Simulation summary

compound, case, functional, remark, result
ZrO₂ glass, "reaction Zr-O + H2 → Zr-H + H-O of one molecule with one Zr-O bond, in the pre-reaction complex at one representative 2.12 Å Zr–O bond, attacked Zr coordinated by 7 O, leaving O by 3 Zr at 107° and 108° to that bond", r2SCAN+rVV10, a learned potential made the glass, interatomic distance from the attacked Zr center to the leaving-group O 2.17 Å; distance of the molecule's attacking hydrogen atom from the attacked zirconium atom 2.40 Å; distance d(H–H) between the molecule's attacking atom and the atom being transferred 0.75 Å; O(leaving)–H(transferred) distance 2.23 Å
ZrSiO₄ glass, "reaction Zr-O + H2O → Zr-OH + H-O of one molecule with one Zr-O bond, at one 2.23 Å bond picked as typical, with the attacked Zr bonded to 7 O, and the leaving O to 4 Zr at angles of 97°, 109° and 140° to the bond, with the molecule beside it, before it reacts", r2SCAN+rVV10, a learned potential made the glass; other bonds change too, interatomic distance from the attacked Zr center to the leaving-group O 2.15 Å; distance between the attacked Zr and the O of the molecule 4.12 Å; internuclear distance r from the transferred H to the O of the attacking molecule 0.98 Å; O(leaving)–H(transferred) distance 3.19 Å
Zr₂Al₂O₇ glass, "reaction Zr-O + H2O → Zr-OH + H-O of one molecule with one Zr-O bond, pre-reactive complex, one site selected for low ETS: d(Zr–O) = 2.18 Å, CN(attacked Zr) = 6 O, CN(leaving O) = 3 Zr, angles to the bond 104° and 133°", r2SCAN+rVV10, a learned potential made the glass; other bonds change too, interatomic distance from the attacked Zr center to the leaving-group O 2.27 Å; distance between the attacked Zr and the O of the molecule 2.82 Å; internuclear distance r from the transferred H to the O of the attacking molecule 1.06 Å; O(leaving)–H(transferred) distance 1.35 Å